Computed values

dissociation of adsorbed BH2Cl into adsorbed BH2 and Cl on Rh(111) by harmonic transition-state theory on rev-vdW-DF2 (remark: this method missed its lab check on barriers) -> base-10 logarithm of the forward reaction rate constant in s⁻¹ at 200 °C 8.1, base-10 logarithm of the forward reaction rate constant in s⁻¹ at 300 °C 8.9, base-10 logarithm of the forward reaction rate constant in s⁻¹ at 400 °C 9.4, base-10 logarithm of the per-site reverse rate constant in s⁻¹ at 300 °C and unit coverages 5.6, reactive sticking coefficient at 300 °C (log10) 0.0
hydroxylated wurtzite ZnO(0001), with 5.6 bridging OH per nm², C atom (bonded to 3 H and C) of intact adsorbed acetic acid, coverage 0.92 per nm² by HSE06 ΔSCF on r2SCAN+rVV10 geometries (remark: the slab has an unscreened polarization field; the slab's own field lowers the top's lines by roughly 0.2 eV against the substrate's; at best metastable, as a reacted form is lower; a bond of the surface opens) -> C 1s core-level binding energy (CLBE, from the surface's pre-adsorption vacuum level, aligned to one measured peak) 288.03 eV
loss of neutral SiF3 on electron ionization of gaseous SiF3(NiPr2) to leave a rearranged NiPr2⁺ cation and 2 free electrons by B2GP-PLYP-D3(BJ)//ωB97X-D3(BJ) (remark: not checked against measurements) -> thermochemical threshold at 0 K 9.55 eV
amorphous Al2O3 surface bearing 7.2 OH groups per nm², reaction O-H* + WCl5 → O-WCl4* + HCl at a full inhibitor layer of (dimethylamino)trimethylsilane (bound by SiMe3(NMe2) + H* → SiC3H9* + C2H7N; 2.7 per nm²), less one molecule per cell,, lateral cell area 1.11 nm², under 10 Pa of gas by transition-state theory on HSE06-D3(BJ)//r2SCAN+rVV10 (remark: not checked against measurements; an unconfirmed saddle; one patch of a glass that a learned potential made; the slab has a lower form; with estimated vibrations) -> activation energy of the reaction from the adsorbed state, from the local Arrhenius slope at 400 °C 0.22 eV, log10 of the rate constant from the adsorbed state in s⁻¹ at 400 °C 12.2, common logarithm of the rate coefficient for the reverse process (per second) at 400 °C 8.2, log10 of the reaction probability per surface collision at 400 °C 0.0
amorphous SiO2 surface bearing 4.1 OH groups per nm², reaction OH* + MeSO3H → O3SMe* + H2O (MeSO3H = methanesulfonic acid), surface cell area 1.45 nm² by r2SCAN+rVV10 (remark: one patch of a glass that a learned potential made; the slab has a lower form) -> d(Si–O) of the new bond in the product 1.67 Å
Hf0.5Zr0.5O2 in the monoclinic P21/c phase with cation-site fractions of 3.12% Y and 3.12% Sc and a compensating O-site vacancy fraction of 1.56%, unstressed, disorder represented by a single Hf15Zr15YScO63 quasirandom cell by r2SCAN+rVV10 -> effective coordination number of Y 6.7, mean Y bond length 2.251 Å, effective coordination number of Hf 6.7, mean Hf bond length 2.127 Å, effective coordination number of Zr 6.6, mean Zr bond length 2.138 Å
aluminum (No. 225), O atoms dispersed at random in the lattice interstices, c = 2.9/100 per lattice site by PBEsol -> shortest O–O distance 2.70 Å, minimum O–Al nearest-neighbor distance 1.86 Å, shortest Al–Al distance 2.69 Å
oxygen vacancy, amorphous InGaZnO4, 3 K/ps cooling, sample #3 (168 atoms), Fermi level at the CBM, relative to ½O2 by r²SCAN (remark: a learned potential made the glass; not checked against measurements) -> formation energy E^f[X^q] of the lowest-energy site, q = +2 2.05 eV, formation energy E^f[X^q] of the lowest-energy site, q = 0 2.62 eV